First-principles data

Compound & Space group & Case & Method & Remark & Result \\
\hline
Pt5S3Se6Te & P3m1 & +2.25% biaxial strain in the (0001) plane & LDA & - & density of states within about 0.4 eV of the Fermi energy 0.295 states/eV per atom \\
Mn6ZnSn intermetallic & P-6m2 & - & PET-OMat-S (machine-learned potential) & not the ground state & bulk elastic modulus 97 GPa \\
Ta4Mo3 intermetallic & I4/mmm & [100] axis strained by +2%, remaining dimensions unchanged & r²SCAN-L & - & density of states within about 0.2 eV of the Fermi energy 0.906 states/eV per atom; strain energy 6.230 meV/atom; σ (uniaxial, tension positive) 6.386 GPa \\
Ag9Pt intermetallic & Pmmm & - & PBEsol & - & calculated band gap E_g 0.0 eV \\
orthorhombic Ti3Sn & - & (001)-plane biaxial strain: -1.5% & r²SCAN & - & largest Ti–ligand distance in the first coordination shell 3.003 Å; ε_⊥ (normal to the (001) plane) 0.961 % \\
cerium gold germanide CeAuGe & P6_3mc & - & LDA & - & total magnetic moment per atom 0.3 Bohr magnetons per atom \\
Rb2Na3Br5 & C2/m & +0.5% uniaxial strain along [001] & r²SCAN & - & calculated minimum vertical band gap 4.662 eV \\
monoclinic ZnWO4 & - & fixed MnWO4 cell & WC & - & m_e* 1.45 m0 \\